With rev-vdW-DF2, we obtain for SiH3 adsorbed on Si-terminated MnP-type RhSi(011) (axes b < a < c) precovered with 20.2 Rh per nm² (A = 1.58 nm²) a d(Si_ads–Rh_surf), shortest of 2.31 Å, a d(H_ads–Rh_surf), shortest of 1.66 Å and a maximum Si-H bond length within the adsorbate of 1.83 Å.